[DFT-r2SCAN] amorphous-phase InGaZnO4, Zn atom (with a share of the trapped electrons; neighbours O at 1.94, 2.02 and 2.11 Å; nearest metal Ga at 2.58 Å; 1.56 Å from the defect) at an O vacancy holding one H (charge -1; as H on metal; the missing O was bonded to 1 In and 2 Ga; nearest metals Ga at 1.5 Å, Zn at 1.6 Å, Zn at 2.3 Å, Ga at 2.5 Å and Ga at 3.0 Å) (remark: a learned potential made the glass; metals trap two of the electrons, and in HSE06 such forms are almost never as stable as charge +1): number of s electrons gained within the atom's sphere on introducing the defect = 0.08
[DFT-r2SCAN] amorphous In-Zn oxide (In:Zn = 2:1), In atom (with a share of the trapped electrons; neighbours O at 2.03, 2.18, 2.18 and 2.39 Å; nearest metal In at 2.83 Å; 1.65 Å from the defect) at an O vacancy (charge 0; the missing O was bonded to 3 In; nearest metals In at 1.6 Å, In at 2.0 Å, In at 2.3 Å, In at 3.6 Å and In at 3.6 Å) (remark: a learned potential made the glass; it may ionize in a larger cell): number of s electrons gained within the atom's sphere on introducing the defect = 0.09